Relaxed structures from a DFT study of W on Ge's site at the 90° Shockley partial in Ge (Fd-3m)

They can include metastable forms and reference structures, such as a clean host or a free molecule. Learned potentials proposed many of the starting structures, and made any amorphous part.

The defect in the dipole's cell (Ge575W), relaxed in r2SCAN:
576
Lattice="19.6782 -19.7375 0.0104 21.9969 19.7375 -0.0297 0 0 16.0607" pbc="T T T"
Ge 20.494 -16.858 0.009
Ge 22.777 -16.019 0.011
Ge 15.714 -13.585 0.006
Ge 22.691 -13.56 0.009
Ge 18.038 -12.749 0.01
Ge 24.971 -12.693 0.008
Ge 11.004 -10.303 0.014
Ge 18.019 -10.279 0.009
Ge 24.951 -10.249 0.007
Ge 20.345 -9.455 0.009
Ge 20.386 -6.991 0.011
Ge 27.282 -6.989 0.002
Ge 15.739 -6.166 0.005
Ge 22.713 -6.161 0.008
Ge 29.589 -6.199 0.024
Ge 8.615 -6.144 0.008
Ge 29.644 -3.755 0.048
Ge 15.846 -3.695 0.007
Ge 22.833 -3.701 0.01
Ge 3.827 -2.877 0.016
Ge 18.222 -2.886 0.008
Ge 25.166 -2.865 0.003
Ge 18.54 -0.433 0.016
Ge 25.477 -0.416 -0.011
Ge 1.118 0.413 0.021
Ge 20.877 0.413 0.001
Ge 28.152 2.834 0.01
Ge 35.477 2.782 -0.011
Ge 7.669 2.916 -0.004
Ge 21.158 2.867 0.009
Ge 14.359 3.013 0.02
Ge 30.563 3.573 0.035
Ge 23.502 3.701 0.012
Ge 37.789 3.683 -0.019
Ge 16.663 3.755 0.007
Ge 30.637 6.084 0.013
Ge 16.724 6.19 0.006
Ge 23.611 6.163 0.005
Ge 32.984 6.925 -0.01
Ge 19.028 7 0.001
Ge 25.95 6.979 0.01
Ge 19.05 9.448 -0.003
Ge 25.982 9.447 0
Ge 12.158 9.455 -0.016
Ge 14.463 10.238 0.017
Ge 21.352 10.279 -0.008
Ge 28.315 10.262 0.007
Ge 14.441 12.668 0.042
Ge 21.315 12.736 -0.015
Ge 28.292 12.741 -0.007
Ge 23.619 13.564 -0.015
Ge 23.52 16.024 -0.021
Ge 31.933 -2.964 0.064
Ge 3.486 -0.414 0.078
Ge 7.947 0.448 0.073
Ge 13.931 0.635 0.28
Ge 32.467 -0.587 0.638
Ge 11.609 0.644 1.309
Ge 34.764 -0.629 1.746
Ge 11.041 2.996 1.844
Ge 12.204 -6.087 1.944
Ge 12.241 -3.581 1.877
Ge 39.319 0.409 1.941
Ge 8.714 7.067 1.939
Ge 17.023 -16.863 2.006
Ge 19.322 -16.023 2.015
Ge 19.224 -13.565 2.014
Ge 26.121 -13.527 2
Ge 14.495 -12.804 2.015
Ge 21.529 -12.737 2.014
Ge 14.501 -10.306 2.009
Ge 21.503 -10.278 2.013
Ge 28.379 -10.248 1.985
Ge 16.842 -9.469 2.019
Ge 30.694 -9.498 2.003
Ge 9.839 -9.439 2.024
Ge 23.807 -9.441 2.016
Ge 30.694 -7.08 2.013
Ge 16.884 -6.988 2.024
Ge 23.843 -6.988 2.017
Ge 9.847 -6.928 2.011
Ge 19.231 -6.174 2.021
Ge 26.152 -6.166 2.009
Ge 5.035 -3.687 2.029
Ge 19.346 -3.707 2.027
Ge 26.253 -3.712 2.015
Ge 35.238 -3.012 1.992
Ge 21.697 -2.876 2.017
Ge 28.561 -2.897 2.048
Ge 7.357 -2.827 2.042
Ge 14.689 -2.822 1.992
Ge 21.962 -0.419 2.021
Ge 28.776 -0.428 2.018
Ge 17.504 0.413 2.046
Ge 24.32 0.417 1.993
Ge 4.257 2.886 2.012
Ge 17.724 2.869 2.018
Ge 24.642 2.869 2.021
Ge 34.144 3.518 1.989
Ge 20.044 3.698 2.018
Ge 27.024 3.67 2.034
Ge 6.503 3.767 1.98
Ge 13.272 3.891 2
Ge 34.15 6.041 1.99
Ge 27.116 6.144 2.018
Ge 20.149 6.156 2.009
Ge 13.298 6.297 2.011
Ge 29.482 6.92 2.039
Ge 15.611 7.02 2.013
Ge 22.466 6.992 2.01
Ge 15.617 9.446 2.018
Ge 29.507 9.428 2.012
Ge 22.501 9.454 2.004
Ge 17.906 10.272 2.003
Ge 24.821 10.283 2.004
Ge 17.868 12.717 1.993
Ge 24.796 12.749 1.997
Ge 20.153 13.554 1.992
Ge 27.117 13.582 1.999
Ge 20.049 16.006 1.976
Ge 22.327 16.848 1.98
Ge 21.983 19.307 1.975
Ge 32.974 -6.267 2.069
Ge 32.97 -3.834 2.101
Ge 15.187 -0.39 2.09
Ge 4.661 0.434 2.085
Ge 31.68 2.749 2.1
Ge 7.077 -0.357 2.197
Ge 31.084 0.329 2.416
Ge 11.747 -0.36 3.615
Ge 35.79 0.355 3.803
Ge 11.138 -2.768 3.913
Ge 38.187 -0.44 3.924
Ge 9.883 3.851 3.863
Ge 9.87 6.274 3.923
Ge 20.499 -16.853 4.023
Ge 22.78 -16.014 4.028
Ge 15.724 -13.587 4.016
Ge 22.683 -13.563 4.022
Ge 18.044 -12.754 4.021
Ge 24.972 -12.731 4.018
Ge 11.008 -10.305 4.026
Ge 18.024 -10.286 4.021
Ge 24.939 -10.287 4.018
Ge 20.346 -9.463 4.022
Ge 27.232 -9.468 4.001
Ge 13.337 -9.432 4.008
Ge 20.386 -7.001 4.024
Ge 27.239 -7.04 4.014
Ge 13.358 -6.927 3.987
Ge 29.548 -6.306 4.013
Ge 22.706 -6.168 4.023
Ge 8.686 -6.055 4.03
Ge 15.723 -6.135 4.03
Ge 29.576 -3.9 4.025
Ge 36.343 -3.784 4.021
Ge 15.802 -3.653 4.039
Ge 22.816 -3.71 4.025
Ge 8.673 -3.533 4.023
Ge 3.799 -2.884 4.023
Ge 18.2 -2.87 4.038
Ge 25.138 -2.884 4.021
Ge 3.456 -0.422 4.027
Ge 25.357 -0.426 4.026
Ge 1.121 0.421 3.995
Ge 27.67 0.38 4.011
Ge 35.479 2.821 3.964
Ge 14.295 2.902 3.986
Ge 21.161 2.869 4.03
Ge 7.616 3.015 4.015
Ge 16.611 3.694 4.021
Ge 23.504 3.704 4.026
Ge 37.8 3.682 3.979
Ge 16.704 6.145 4.015
Ge 23.617 6.17 4.018
Ge 32.995 6.922 4.008
Ge 19.011 6.973 4.014
Ge 25.958 6.994 4.019
Ge 12.159 7.064 4.016
Ge 19.042 9.426 4.005
Ge 12.156 9.482 4.021
Ge 25.999 9.47 4.011
Ge 14.468 10.238 4.023
Ge 21.342 10.266 4.01
Ge 28.339 10.299 4.011
Ge 14.454 12.663 4.041
Ge 21.309 12.725 3.999
Ge 28.339 12.796 4.002
Ge 16.727 13.513 4.011
Ge 23.609 13.556 4
Ge 23.504 16.014 3.988
Ge 18.905 16.844 3.984
Ge 31.81 -3.011 4.135
Ge 18.506 -0.417 4.101
Ge 14.045 0.44 4.072
Ge 20.873 0.414 4.061
Ge 28.156 2.815 4.061
Ge 30.598 3.572 4.139
Ge 30.641 6.079 4.077
Ge 8.042 0.626 4.301
Ge 31.239 -0.668 4.7
Ge 10.355 0.635 5.343
Ge 28.945 -0.642 5.808
Ge 34.935 -0.454 5.918
Ge 39.349 0.41 5.936
Ge 10.917 2.977 5.872
Ge 17.008 -16.865 6.025
Ge 19.311 -16.031 6.032
Ge 19.219 -13.57 6.033
Ge 26.116 -13.514 6.041
Ge 14.552 -12.744 6.024
Ge 21.524 -12.745 6.033
Ge 14.53 -10.265 6.013
Ge 21.494 -10.287 6.033
Ge 28.385 -10.263 6.003
Ge 23.798 -9.459 6.026
Ge 30.686 -9.468 6.035
Ge 9.84 -9.442 6.035
Ge 16.865 -9.45 6.027
Ge 16.901 -6.98 6.027
Ge 23.825 -7.011 6.032
Ge 30.686 -7.047 6.04
Ge 9.849 -6.936 6.034
Ge 19.244 -6.17 6.031
Ge 26.131 -6.204 6.024
Ge 12.2 -6.093 6.012
Ge 26.196 -3.767 6.033
Ge 5.013 -3.705 6.023
Ge 19.359 -3.709 6.035
Ge 12.231 -3.59 5.989
Ge 28.5 -3.023 6.014
Ge 21.707 -2.876 6.037
Ge 35.184 -2.928 6.001
Ge 7.317 -2.821 6.018
Ge 4.258 2.897 6.027
Ge 17.708 2.864 6.038
Ge 24.634 2.876 6.04
Ge 13.229 3.735 6.002
Ge 20.037 3.692 6.034
Ge 27.003 3.69 6.04
Ge 34.314 3.663 6.015
Ge 6.511 3.788 6.044
Ge 34.23 6.14 6.009
Ge 13.265 6.181 6.009
Ge 20.143 6.154 6.026
Ge 27.108 6.161 6.033
Ge 8.728 7.042 5.959
Ge 15.578 6.967 6.018
Ge 22.465 6.984 6.026
Ge 29.461 6.97 6.044
Ge 15.604 9.402 6.018
Ge 22.498 9.447 6.018
Ge 29.497 9.458 6.026
Ge 17.901 10.235 6.012
Ge 24.818 10.272 6.019
Ge 17.88 12.677 6
Ge 24.787 12.739 6.009
Ge 20.155 13.551 6.003
Ge 27.106 13.567 6.007
Ge 20.069 16.009 5.991
Ge 22.345 16.852 5.998
Ge 22.032 19.317 5.979
Ge 32.99 -6.287 6.057
Ge 32.972 -3.866 6.08
Ge 14.647 -2.82 6.074
Ge 6.79 -0.385 6.129
Ge 21.998 -0.423 6.059
Ge 4.48 0.429 6.066
Ge 17.34 0.42 6.116
Ge 24.33 0.423 6.052
Ge 31.992 2.799 6.118
Ge 14.908 -0.353 6.214
Ge 32.66 0.389 6.333
Ge 10.224 -0.392 7.623
Ge 10.856 -2.804 7.917
Ge 27.966 0.352 7.913
Ge 36.035 0.371 7.925
Ge 9.884 3.837 7.914
Ge 20.489 -16.859 8.046
Ge 22.773 -16.021 8.045
Ge 15.731 -13.569 8.04
Ge 22.688 -13.563 8.042
Ge 18.05 -12.74 8.044
Ge 24.969 -12.696 8.041
Ge 11.012 -10.294 8.044
Ge 18.025 -10.272 8.042
Ge 24.948 -10.253 8.038
Ge 13.35 -9.455 8.024
Ge 20.349 -9.452 8.042
Ge 27.25 -9.436 8.012
Ge 13.387 -6.966 8.003
Ge 20.387 -6.988 8.045
Ge 27.276 -6.996 8.031
Ge 15.744 -6.161 8.038
Ge 22.713 -6.162 8.043
Ge 29.586 -6.203 8.047
Ge 8.615 -6.142 8.038
Ge 29.627 -3.76 8.05
Ge 36.351 -3.808 7.973
Ge 8.53 -3.666 8.028
Ge 15.851 -3.692 8.042
Ge 3.825 -2.876 8.05
Ge 18.229 -2.882 8.046
Ge 25.161 -2.875 8.044
Ge 25.544 -0.429 7.997
Ge 38.338 -0.442 7.977
Ge 28.211 2.822 8.005
Ge 35.52 2.813 8.024
Ge 7.666 2.916 8.027
Ge 21.16 2.867 8.047
Ge 30.619 3.599 8.048
Ge 23.503 3.699 8.049
Ge 37.821 3.701 8.022
Ge 16.66 3.756 8.038
Ge 30.65 6.101 8.031
Ge 16.722 6.191 8.034
Ge 23.61 6.162 8.039
Ge 9.861 6.259 7.969
Ge 33.001 6.938 8.015
Ge 12.159 7.034 8.011
Ge 19.026 7 8.033
Ge 25.949 6.977 8.04
Ge 19.049 9.448 8.028
Ge 25.981 9.448 8.031
Ge 12.158 9.456 8.018
Ge 14.473 10.208 8.024
Ge 21.35 10.281 8.024
Ge 28.312 10.273 8.031
Ge 14.465 12.626 8.027
Ge 21.315 12.738 8.017
Ge 28.289 12.749 8.02
Ge 16.735 13.493 7.995
Ge 23.618 13.568 8.018
Ge 23.519 16.028 8.014
Ge 18.913 16.83 7.993
Ge 22.827 -3.7 8.05
Ge 31.943 -3.026 8.119
Ge 3.477 -0.414 8.117
Ge 18.555 -0.431 8.064
Ge 1.104 0.411 8.069
Ge 7.942 0.447 8.102
Ge 20.9 0.412 8.061
Ge 14.356 3.012 8.051
Ge 13.928 0.634 8.312
Ge 32.527 -0.677 8.549
Ge 11.605 0.643 9.338
Ge 34.766 -0.652 9.742
Ge 12.241 -3.579 9.908
Ge 11.04 2.995 9.874
Ge 26.12 -13.528 10.033
Ge 14.503 -12.798 10.046
Ge 21.53 -12.735 10.048
Ge 14.506 -10.3 10.041
Ge 21.506 -10.276 10.047
Ge 28.377 -10.25 10.017
Ge 30.686 -9.493 10.038
Ge 23.811 -9.437 10.048
Ge 30.689 -7.071 10.045
Ge 9.848 -6.925 10.041
Ge 26.163 -6.16 10.042
Ge 12.204 -6.084 9.974
Ge 33.044 -3.994 10.042
Ge 35.255 -3.037 9.994
Ge 14.689 -2.821 10.024
Ge 24.445 0.404 10.049
Ge 39.311 0.402 10.038
Ge 4.256 2.886 10.046
Ge 24.671 2.863 10.045
Ge 34.178 3.53 10.025
Ge 27.055 3.647 10.038
Ge 6.502 3.767 10.013
Ge 13.269 3.892 10.031
Ge 27.128 6.133 10.037
Ge 34.159 6.053 10.019
Ge 20.146 6.159 10.042
Ge 13.297 6.296 10.042
Ge 15.61 7.019 10.043
Ge 22.465 6.994 10.042
Ge 29.48 6.95 10.042
Ge 8.712 7.065 9.972
Ge 15.617 9.443 10.044
Ge 29.504 9.448 10.033
Ge 22.499 9.456 10.035
Ge 17.905 10.273 10.034
Ge 24.82 10.283 10.034
Ge 17.867 12.716 10.027
Ge 24.794 12.75 10.029
Ge 20.152 13.554 10.025
Ge 27.115 13.582 10.031
Ge 20.048 16.004 10.014
Ge 22.324 16.847 10.021
Ge 21.98 19.306 10.043
Ge 17.023 -16.868 10.055
Ge 19.321 -16.024 10.056
Ge 19.224 -13.565 10.051
Ge 16.846 -9.465 10.052
Ge 9.842 -9.434 10.052
Ge 16.889 -6.984 10.058
Ge 23.851 -6.983 10.05
Ge 33.009 -6.385 10.064
Ge 19.238 -6.17 10.057
Ge 5.033 -3.687 10.063
Ge 19.356 -3.702 10.066
Ge 26.268 -3.706 10.054
Ge 21.713 -2.871 10.062
Ge 28.586 -2.901 10.068
Ge 7.356 -2.827 10.074
Ge 15.185 -0.389 10.122
Ge 22.041 -0.42 10.067
Ge 28.835 -0.443 10.071
Ge 4.66 0.434 10.12
Ge 17.501 0.418 10.08
Ge 31.719 2.789 10.117
Ge 17.721 2.875 10.052
Ge 20.042 3.702 10.051
Ge 7.077 -0.356 10.229
Ge 31.152 0.371 10.203
Ge 11.744 -0.36 11.643
Ge 11.136 -2.768 11.943
Ge 9.884 3.849 11.894
Ge 13.337 -9.431 12.038
Ge 27.248 -9.443 12.034
Ge 27.269 -7.005 12.049
Ge 13.359 -6.925 12.018
Ge 31.97 -3.165 12.048
Ge 38.084 -0.452 11.993
Ge 35.598 0.27 11.955
Ge 1.131 0.421 12.042
Ge 35.438 2.764 12.018
Ge 14.294 2.903 12.016
Ge 7.617 3.014 12.046
Ge 23.518 3.7 12.047
Ge 37.769 3.654 12.02
Ge 23.622 6.167 12.043
Ge 9.87 6.272 11.954
Ge 32.996 6.93 12.035
Ge 19.009 6.978 12.046
Ge 25.965 6.986 12.04
Ge 12.158 7.064 12.046
Ge 19.037 9.43 12.039
Ge 26.001 9.465 12.036
Ge 21.34 10.268 12.041
Ge 28.34 10.298 12.041
Ge 21.305 12.725 12.033
Ge 28.339 12.795 12.034
Ge 16.72 13.516 12.044
Ge 23.607 13.554 12.033
Ge 23.5 16.01 12.026
Ge 18.894 16.847 12.02
Ge 20.504 -16.852 12.06
Ge 22.785 -16.008 12.063
Ge 15.706 -13.608 12.05
Ge 22.69 -13.555 12.056
Ge 18.033 -12.764 12.055
Ge 24.98 -12.719 12.051
Ge 11.01 -10.3 12.056
Ge 18.021 -10.293 12.054
Ge 24.953 -10.269 12.051
Ge 20.347 -9.462 12.054
Ge 20.396 -6.998 12.057
Ge 22.722 -6.157 12.059
Ge 29.576 -6.24 12.054
Ge 8.686 -6.055 12.06
Ge 15.723 -6.135 12.061
Ge 29.634 -3.805 12.072
Ge 36.329 -3.778 12.057
Ge 15.802 -3.653 12.071
Ge 22.848 -3.698 12.064
Ge 8.673 -3.534 12.054
Ge 3.797 -2.887 12.059
Ge 18.2 -2.868 12.068
Ge 25.182 -2.861 12.068
Ge 3.462 -0.424 12.067
Ge 18.516 -0.415 12.125
Ge 25.532 -0.415 12.102
Ge 14.04 0.441 12.1
Ge 20.891 0.414 12.079
Ge 28.177 2.829 12.088
Ge 21.171 2.869 12.054
Ge 16.607 3.702 12.053
Ge 30.562 3.656 12.11
Ge 30.634 6.136 12.075
Ge 16.7 6.155 12.051
Ge 12.154 9.483 12.051
Ge 14.473 10.221 12.061
Ge 14.46 12.637 12.082
Ge 31.924 -0.759 12.246
Ge 27.928 0.364 12.19
Ge 8.047 0.626 12.331
Ge 10.358 0.636 13.375
Ge 10.919 2.978 13.903
Ge 14.512 -10.29 14.044
Ge 28.384 -10.262 14.034
Ge 12.198 -6.094 14.041
Ge 12.229 -3.59 14.018
Ge 35.174 -2.905 14.042
Ge 7.318 -2.823 14.049
Ge 34.431 -0.508 14.028
Ge 39.315 0.396 13.965
Ge 34.235 3.584 14.049
Ge 13.231 3.736 14.032
Ge 34.181 6.089 14.043
Ge 13.266 6.181 14.039
Ge 8.729 7.042 13.989
Ge 22.499 9.445 14.046
Ge 17.896 10.241 14.047
Ge 24.82 10.267 14.046
Ge 17.869 12.684 14.038
Ge 24.789 12.734 14.038
Ge 20.148 13.551 14.038
Ge 27.108 13.562 14.039
Ge 20.052 16.008 14.027
Ge 22.332 16.85 14.032
Ge 22.013 19.315 14.01
Ge 16.997 -16.876 14.056
Ge 19.305 -16.033 14.063
Ge 19.219 -13.57 14.064
Ge 26.119 -13.513 14.071
Ge 14.517 -12.782 14.054
Ge 21.528 -12.737 14.064
Ge 21.507 -10.274 14.063
Ge 16.85 -9.466 14.057
Ge 30.682 -9.466 14.064
Ge 9.838 -9.444 14.066
Ge 23.816 -9.433 14.057
Ge 16.894 -6.991 14.056
Ge 23.863 -6.974 14.064
Ge 30.681 -7.046 14.075
Ge 9.848 -6.938 14.064
Ge 32.987 -6.312 14.099
Ge 19.239 -6.176 14.059
Ge 26.18 -6.14 14.059
Ge 32.993 -3.902 14.126
Ge 5.015 -3.709 14.055
Ge 19.359 -3.712 14.061
Ge 26.31 -3.68 14.067
Ge 21.71 -2.875 14.063
Ge 28.641 -2.853 14.086
Ge 14.643 -2.82 14.103
Ge 29.348 -0.45 14.149
Ge 22.011 -0.422 14.072
Ge 4.494 0.43 14.096
Ge 17.333 0.422 14.134
Ge 24.349 0.422 14.062
Ge 31.825 2.736 14.067
Ge 4.264 2.897 14.058
Ge 17.71 2.866 14.064
Ge 24.64 2.877 14.065
Ge 20.04 3.693 14.057
Ge 27.006 3.696 14.071
Ge 6.515 3.79 14.074
Ge 20.145 6.155 14.054
Ge 27.106 6.162 14.059
Ge 15.575 6.977 14.059
Ge 22.468 6.983 14.052
Ge 29.461 6.966 14.078
Ge 15.598 9.415 14.07
Ge 29.498 9.454 14.058
Ge 6.8 -0.386 14.159
Ge 14.904 -0.352 14.238
W 31.89 0.28 14.39
Ge 10.228 -0.393 15.655
Ge 10.857 -2.805 15.948
Ge 35.892 0.335 15.882
Ge 9.887 3.838 15.945
Ge 27.252 -9.431 16.041
Ge 13.382 -6.973 16.031
Ge 36.32 -3.799 16.021
Ge 38.243 -0.448 15.972
Ge 27.862 0.379 15.987
Ge 9.863 6.26 15.998
Ge 12.162 7.033 16.04
Ge 16.72 13.503 16.034
Ge 18.889 16.833 16.028
Ge 13.342 -9.464 16.054
Ge 8.532 -3.668 16.058
